Relaxed structures from a DFT study of Si on Mg's site in MgZn3Se4 (P-43m)

They can include metastable forms and reference structures, such as a clean host or a free molecule. Learned potentials proposed many of the starting structures, and made any amorphous part.

A periodic cell (Mg5Se24SiZn18, charge -4), relaxed in DD-RSH-CAM:
48
Lattice="-5.7376 -5.7376 5.7376 -5.7376 5.7376 5.7376 -5.7376 0 -11.4751" pbc="T T T"
Zn -8.569 -0.065 -8.568
Se -9.94 -1.443 -7.153
Se -7.065 1.358 -7.171
Mg -11.406 0.015 -5.799
Mg -5.728 -0.105 -5.64
Zn -8.132 2.562 -5.28
Se -9.992 -4.158 -4.337
Se -7.295 -1.468 -4.28
Se -12.851 -1.298 -4.189
Se -9.966 1.419 -4.208
Zn -11.449 2.989 -2.966
Zn -11.406 -2.878 -2.872
Zn -5.813 -2.773 -2.911
Zn -2.774 0.137 -2.901
Zn -8.573 -0.069 -2.792
Zn -5.507 2.825 -2.508
Se -4.264 -1.314 -1.586
Se -12.984 1.824 -1.61
Se -9.975 4.331 -1.473
Se -7.266 -4.179 -1.439
Se -10.123 -1.358 -1.357
Se -7.184 1.438 -1.326
Se -14.356 -1.141 -0.526
Mg -12.014 -0.011 -0.185
Zn -8.673 -2.764 0.01
Zn -8.705 2.871 0.025
Mg -5.67 -0.009 0.064
Se -1.33 -1.24 1.316
Se -10.204 1.449 1.382
Se -7.257 4.306 1.41
Se -10.03 -4.217 1.489
Se -7.28 -1.334 1.477
Se -4.19 1.465 1.454
Se -12.613 -1.475 1.933
Zn -14.41 0.067 2.751
Zn -8.711 0.15 2.85
Zn -5.7 -2.656 2.902
Zn -5.586 2.953 2.903
Se -7.177 1.517 4.227
Se -7.28 -4.018 4.256
Se -9.925 -1.282 4.486
Zn -5.664 -5.47 5.579
Zn -8.463 3.137 5.581
Mg -11.531 0.154 5.813
Zn -8.511 -2.701 5.903
Se -10.087 1.906 6.912
Zn -8.684 0.447 8.419
Si -10.368 -0.83 9.492

A periodic cell (Mg5Se24SiZn18, charge +1, net moment 1 μB), relaxed in DD-RSH-CAM:
48
Lattice="-5.7376 -5.7376 5.7376 -5.7376 5.7376 5.7376 -5.7376 0 -11.4751" pbc="T T T"
Se -7.194 1.477 -7.187
Zn -8.584 -2.849 -5.785
Mg -5.736 0.009 -5.717
Zn -8.586 2.877 -5.702
Se -10.057 -4.304 -4.33
Se -7.207 -1.468 -4.287
Se -10.009 1.464 -4.291
Zn -11.502 -2.845 -2.858
Zn -8.599 0.002 -2.873
Zn -2.873 -0.022 -2.887
Zn -11.417 2.89 -2.877
Se -7.199 -4.27 -1.486
Se -10.008 -1.468 -1.476
Se -4.29 -1.438 -1.466
Se -12.91 1.491 -1.491
Se -7.197 1.465 -1.468
Se -10.012 4.303 -1.452
Zn -8.601 -2.875 -0.009
Mg -11.453 0.018 -0.024
Mg -5.754 0.007 0.003
Zn -8.596 2.873 -0.007
Se -12.908 -1.439 1.446
Se -1.401 -1.383 1.397
Se -10.002 1.467 1.449
Se -7.181 4.307 1.437
Se -10 -4.271 1.47
Se -7.193 -1.473 1.464
Se -4.288 1.48 1.46
Zn -5.694 -2.85 2.843
Zn -11.467 2.867 2.85
Zn -5.774 2.881 2.849
Zn -11.469 -2.869 2.871
Zn -14.321 -0.025 2.87
Zn -8.602 0.002 2.854
Zn -2.869 0.063 2.868
Se -7.148 -4.301 4.32
Se -9.998 -1.459 4.271
Se -4.259 -1.44 4.255
Se -7.186 1.463 4.269
Si -5.72 -5.715 5.719
Mg -11.459 0.022 5.708
Mg -5.729 0.009 5.727
Zn -8.602 2.887 5.675
Zn -8.622 -2.844 5.763
Se -7.196 -1.443 7.194
Se -9.989 1.488 7.169
Zn -8.585 0.054 8.582
Se -10.035 -1.414 10.035

A periodic cell (Mg5Se24SiZn18, charge -1, net moment 1 μB), relaxed in HSE06:
48
Lattice="-5.7376 -5.7376 5.7376 -5.7376 5.7376 5.7376 -5.7376 0 -11.4751" pbc="T T T"
Se -9.899 -1.372 -7.194
Se -7.216 1.478 -7.242
Mg -5.764 0.018 -5.776
Zn -8.562 -2.82 -5.721
Zn -8.622 2.843 -5.732
Se -10.037 1.472 -4.267
Se -9.939 -4.215 -4.217
Se -7.164 -1.433 -4.238
Zn -11.47 -2.853 -2.857
Zn -8.624 0.012 -2.866
Zn -3.017 -0.037 -2.891
Zn -11.569 2.935 -2.947
Zn -5.76 2.872 -2.858
Se -12.945 1.478 -1.49
Se -10.046 4.255 -1.471
Se -7.255 -4.26 -1.43
Se -4.331 -1.491 -1.431
Se -10.013 -1.446 -1.447
Se -7.222 1.469 -1.449
Mg -11.497 0.022 -0.009
Zn -8.643 2.864 0.007
Zn -8.577 -2.786 0.082
Mg -5.82 -0.046 0.055
Se -10.074 -4.246 1.425
Se -12.962 -1.46 1.459
Se -10.031 1.456 1.479
Se -4.323 1.456 1.472
Se -7.254 4.286 1.475
Se -7.132 -1.549 1.575
Zn -2.778 -0.027 2.729
Zn -8.578 -0.06 2.822
Zn -14.354 -0.03 2.902
Zn -11.495 2.837 2.906
Zn -5.789 2.85 2.865
Zn -5.232 -3.357 3.361
Se -7.485 -4.241 4.216
Se -10.081 -1.412 4.27
Se -7.24 1.47 4.264
Si -5.265 -5.111 5.122
Mg -5.731 0.021 5.687
Zn -8.722 -2.843 5.751
Mg -11.522 0.037 5.767
Zn -8.522 2.973 5.771
Se -7.054 4.406 7.05
Se -7.158 -1.501 7.135
Se -9.913 1.435 7.122
Zn -8.55 -0.038 8.542
Se -9.967 -1.506 9.941
